1. amorphous In-Ga-O with In:Ga = 1:1, O atom (neighbours Ga at 1.96 Å (which has 4 O), Ga at 2.00 Å (4 O), In at 2.15 Å (5 O), In at 2.23 Å (6 O); 2.98 Å from the defect) at an O vacancy (charge +2; the missing O was bonded to 1 In and 2 Ga; nearest metals In at 2.2 Å, Ga at 2.4 Å, Ga at 2.8 Å, In at 2.9 Å and In at 3.4 Å): LAK with a full core hole on r2SCAN geometries (remark: such values missed their lab check; a learned potential made the glass; includes a lasting rearrangement of the glass) O K-edge XANES onset shift (same atom, with defect minus without) 0.39 eV, change in oxygen K-edge X-ray absorption centroid energy from that of the same atom without the defect 0.13 eV
2. adsorbate-free W(110), intact adsorbed (benzene)(1,3-cyclohexadiene)ruthenium, θ = 0.88 nm⁻²: r2SCAN on r2SCAN+rVV10 geometries (remark: partly dissociated, with a bond stretched by over 18%) WF after adsorption 3.57 eV
3. O-deficient, Gd-doped monoclinic Hf0.25Zr0.75O2 (P21/c), 6.25% of cation sites holding Gd and 1.56% of O sites empty for charge neutrality, cell and ions relaxed to zero stress, single Zr23Hf7Gd2O63 SQS cell: HSE06 on r2SCAN+rVV10 geometries (remark: not checked against measurements; 4f levels left out) calculated energy gap (counting any defect levels) 5.2 eV
4. the reaction Ir(C2H4)2(Cp)* + H* → Ir(C2H4)2* + CpH* on Ir(100): RPBE//rev-vdW-DF2 (remark: only an estimate, as no saddle converged) Ea relative to separately adsorbed reactants 0.41 eV
5. hydroxylated bixbyite In2O3(111), with 3.4 bridging OH per nm², reaction O-H* + O-In(acac)2* → (O)2In(acac)* + Hacac (later ligand exchange; following O-H* + In(acac)3 → O-In(acac)2* + Hacac; the grafted In is bonded to one O and one OH of the surface), 1.78 nm² cell: r2SCAN+rVV10 (remark: may be largely strain) zero-point correction to ΔE_rxn, to the separated products -0.01 eV
6. clean α-Al2O3(0001), Cl atom (bonded to Al of the surface) of reacted NbCl5 (split into Cl4Nb (on Al and O) and Cl (on Al)), θ = 0.73 nm⁻²: r2SCAN ΔSCF on r2SCAN+rVV10 geometries (remark: not checked against measurements; other products may be lower) Cl 2p3/2 CLS relative to gas-phase NbCl5 (Cl bonded to Nb, averaged over 5 atoms) -2.86 eV, initial-state term of the Cl 2p3/2 core-level binding-energy shift relative to Cl with an Nb neighbour in gaseous NbCl5, averaged over 5 such atoms -2.66 eV, final-state effect on the Cl 2p3/2 BE shift, referenced to Cl bonded to Nb in the gas-phase NbCl5 molecule (average of 5 such atoms) -0.20 eV
7. F2 adsorbed on amine-functionalized monoclinic HfO2(001) with bridging NH2 and bridging OH at 3.8 and 3.8 per nm², respectively, not dissociated, surface concentration 0.95E14 cm-2: HSE06-D3//r2SCAN+rVV10 (remark: not checked against measurements; the surface is metastable, as it has a lower form; at best metastable, as a reacted form is lower in r2SCAN+rVV10) binding energy to the surface (negative if bound) -0.01 eV
8. α-cristobalite SiO2(101) surface with 4.9 single silanol groups/nm², reaction O-H* + SiH3Me → O-SiH2Me* + H2 (first ligand exchange), simulation box cross-sectional area: 1.63 nm2: transition-state theory on RPBE//r2SCAN+rVV10 (remark: r2SCAN+rVV10 missed its lab check on barriers) log10 reaction rate (s⁻¹ per free site, from the gas, 1 Torr, 100 °C) -22.1, log10 reaction rate (s⁻¹ per free site, from the gas, 1 Torr, 200 °C) -17.1, log10 reaction rate (s⁻¹ per free site, from the gas, 1 Torr, 300 °C) -13.9, log10 reaction rate (s⁻¹ per free site, from the gas, 1 Torr, 400 °C) -11.6